Simulation summary

Crystal & System & Theory & Remark & Result \\
\hline
α-cristobalite SiO2(101) surface with 4.9 single silanol groups per nm² & band of the Si-O stretch of OH bonded to Si (one mode per cell) at the reacting site after the step La-O-H* + Hf(NMe2)4 → La-O-Hf(NMe2)3* + HNMe2 (earlier: LaCp3 binds at O-H and loses Cp as CpH, then H2O replaces the grafted group's Cp with OH, releasing CpH (twice)), lateral cell size 1.6 nm² & rev-vdW-DF2 & not checked against measurements; other bonds also changed, which the equation doesn't show; the product may have lower forms & infrared intensity (per cell, field normal to the surface) 67 km/mol \\
clean Si(001)-2×1, with its top two layers of Ge & band of the wag of AsH2 bonded to Ge (one mode per cell) at the reacting site after the step AsH3(g) → AsH2* + H* (at the two atoms of one dimer (bare Ge and bare Ge)), 2.4 nm² cell & rev-vdW-DF2 & not checked against measurements; the product may have lower forms & infrared intensity (per cell, field normal to the surface) 3.3 km/mol \\
(0001)-oriented β-Si3N4 with 6.0 NH2 and 6.0 NH surface species per nm² & band of the symmetric N-H stretch of weakly hydrogen-bonded NH2 bonded to Si (2 modes per cell) at the reacting site after the step N-MoF5* + NH3 → N-MoF4(NH2)* + HF (earlier: MoF6 binds at N-H and loses F as HF; one surface proton had also moved), lateral cell size 1.5 nm² & DFT (PBEsol) & not checked against measurements; the product may have lower forms; rough, from few k-points & infrared intensity (per cell, summed over both in-plane directions) 220 km/mol \\